DFT results

1. Ir (Fm-3m, #225), defect pair of aluminum and off-center oxygen, each replacing one iridium atom,, 108-atom host supercell: r2SCAN Al-O distance (in the most stable configuration found) 1.79 Å
2. the reaction Co(CH2CHCH)* → Co* + CH2CHCH* on Si-terminated CoSi2(111): optB88-vdW//rev-vdW-DF2 (remark: this method puts whole depositions too far uphill) reaction energy (each species adsorbed separately) 0.06 eV
3. gas-phase reaction AuMe3(NCMe) → AuMe3 + MeCN, NCMe: acetonitrile: a collision-limit estimate on PBE0-D3(BJ) (remark: not checked against measurements) log10 of an upper bound on the high-pressure rate constant in s⁻¹ (200 °C) 7.8, log10 of an upper bound on the high-pressure rate constant in s⁻¹ (300 °C) 9.4, log10 of an upper bound on the high-pressure rate constant in s⁻¹ (400 °C) 10.5
4. one Li atom on free-standing monolayer h-BN with a single B vacancy, at 2% biaxial tension, as adsorbed: r²SCAN+rVV10 (remark: this method missed its lab check) distance from the sheet's mid-plane 1.24 Å
5. CoAl (Pm-3m), free-standing 1.22 nm thick (111) film, 15 atomic layers, both faces Al-terminated, 300 K, current along [1-21]: PBEsol (remark: not checked against measurements) ballistic conductance per width 8.19 G₀/nm, ballistic conductance per cross-sectional area 0.519 ×10¹⁵ S/m², ratio to the bulk's ballistic conductance per area 1.16, ratio to the bulk's conductivity (at the same constant relaxation time) 0.967
6. a-InGaZnO (In:Ga:Zn = 5:1:6), O atom (neighbours Zn at 1.95 Å (which has 5 O), Zn at 2.04 Å (5 O), In at 2.15 Å (5 O), In at 2.27 Å (5 O); 2.74 Å from the defect) at interstitial H (charge -1; as H on metal; nearest metals In at 1.8 Å, Zn at 2.2 Å, Zn at 2.5 Å, Zn at 3.2 Å and In at 3.3 Å): LAK on r²SCAN geometries (remark: such values missed their lab check; a learned potential made the glass; usually not the lowest form at this charge) quadrupole coupling C_Q of ¹⁷O -2.32 MHz, field-gradient asymmetry η 0.41
7. bare monoclinic ZrO2(-111), N atom (in C9H24HfN3; bonded to 2 C and Hf) of the adsorbed product of the step Hf(NEtMe)4 → Hf(NEtMe)3* + NEtMe*, coverage 0.75 per nm²: HSE06 ΔSCF on r²SCAN+rVV10 geometries (remark: its lab check passed, but had no case like this; the product may have lower forms) core-level N 1s binding energy (from the vacuum level of the adsorbate-free surface, calibrated to one measured line) 402.86 eV
8. organosilicate glass (SiCOH) with two methyl groups to three Si (modelled as Si27C18O45H54), reaction Si-CH3 + NH3 → Si-NH2 + CH4 of one molecule with one Si-CH3 bond, at one 1.84 Å bond picked as typical, with the attacked Si bonded to 3 O and 1 C, and the leaving C to 3 H and 1 Si at angles of 109°, 110° and 113° to the bond: r²SCAN on r²SCAN+rVV10 geometries (remark: the same calculation in r2SCAN+rVV10 missed its lab check on reaction energies; the glass is a bond-switching model) reaction energy (from the free gas and the empty glass, with the by-product removed to the gas, negative if favourable) -0.75 eV